Simulation summary

According to HSE06 on r2SCAN geometries, an H atom (of a hydroxyl; nearest O at 0.990 and 1.65 Å; its O has In at 2.10 Å (which has 5 O), In at 2.10 Å (6 O)) at interstitial H (charge +1; as a hydroxyl; nearest metals Ga at 2.5 Å, In at 2.7 Å, In at 2.7 Å, In at 2.8 Å and Zn at 3.1 Å) in a-InGaZnO$_4$ (low density, 5.53 g/cc) (remark: such values missed their lab check, which had only other elements; a learned potential made the glass) has a ²H QCC (C_Q) of 0.212 MHz and a quadrupolar asymmetry of 0.04.
At the r2SCAN level, interstitial H (charge 0; as H on metal; nearest metals Zn at 1.7 Å, Ga at 1.9 Å, Ga at 2.6 Å, Zn at 2.8 Å and Ga at 3.4 Å) in Ga-Zn-O in the amorphous phase (Ga:Zn at. ratio 2:1) (remark: not checked against measurements; a learned potential made the glass; the structure isn't a minimum in HSE06; this form is never the stable one in HSE06) shows a standard deviation σ of the entire In, Ga and H hyperfine pattern in ESR of 16.9 mT, an rms width of the whole ESR spectrum from In, Ga and H hyperfine coupling with the dominant nucleus omitted of 5.5 mT and a spin PR (fraction of the ~170-atom supercell) of 0.043.
At the DD-PBE0 + transition-state theory with r2SCAN prefactors level, H_i in a-In-Ga-O (In:Ga = 1:1) (model 5 (180 atoms/cell)) (remark: a learned potential made the glass; the activation energy is too high, to judge by measurements) shows a log10 of the defect diffusion coefficient in cm²/s for charge state +1 at 100 °C of -19.4, a log10 of the defect diffusion coefficient in cm²/s for charge state +1 at 200 °C of -15.4, a log10 of the defect diffusion coefficient in cm²/s for charge state +1 at 300 °C of -12.8 and a log10 of the defect diffusion coefficient in cm²/s for charge state +1 at 400 °C of -10.9.
At the harmonic transition-state theory on rev-vdW-DF2 level, the reaction SiH3* → SiH2* + H* on Si-terminated hexagonal MoSi2(10-11) (remark: this method missed its lab check on barriers) shows a log10 of the rate constant of the forward reaction in s⁻¹ at 200 °C of 12.7, a log10 of the rate constant of the forward reaction in s⁻¹ at 300 °C of 12.7, a log10 of the rate constant of the forward reaction in s⁻¹ at 400 °C of 12.7 and a log10 of the reverse rate coefficient in s⁻¹ per surface site at 300 °C, for unit coverages of the reacting species of 8.7.
At the ωB97M-V//ωB97X-D3(BJ) level, gaseous MoSF⁻ (anion of: fluorosulfidomolybdenum) (remark: a ground state's spin is unsure) shows a spin degeneracy of the electronic ground state of 5.
At the transition-state theory on rev-vdW-DF2//r2SCAN+rVV10 level, bis(cyclopentadienyl)dihydridomolybdenum adsorbed on pristine Pt(111) (supercell area 1.07 nm², p$_{gas}$ = 10 Pa) (remark: this method missed its lab check on desorption; its electronic state is in doubt; the adsorbed molecule has a nearly broken bond) shows a log₁₀ of the equilibrium fractional surface coverage of the undissociated molecule at 250 °C, reactions excluded of 0.0.
At the rev-vdW-DF2 level, ZrI$_2$ in Pmn2$_1$, #31 (remark: not checked against measurements) shows a ΔG$_f$(200 °C) from Zr(s) and I2(g, 1 bar), harmonic approximation of -0.888 eV/atom, a ΔG$_f$(300 °C) from Zr(s) and I2(g, 1 bar), harmonic approximation of -0.829 eV/atom and a ΔG$_f$(400 °C) from Zr(s) and I2(g, 1 bar), harmonic approximation of -0.772 eV/atom.
At the r2SCAN level, interstitial H in β-Si3N4 in P63/m (in its lowest form at each charge) (remark: not checked against measurements) shows a relaxation volume at charge -1, Fermi level at the top of the valence band of 4.4 Å^3, a relaxation volume at charge -1, Fermi level at the bottom of the conduction band of 2.1 Å^3, a change in formation energy per unit tensile biaxial strain in the (001) plane for charge state -1 with the Fermi level at the valence band maximum of -163 meV/%, a lowest slope of formation energy vs. tensile strain among defect orientations, uniaxial stress along [100], charge -1, Fermi level at the valence band maximum of -100 meV/% and an upper limit over orientations of the formation energy vs. tensile strain slope, uniaxial stress along [100], charge -1, Fermi energy at the valence band edge of -20 meV/%.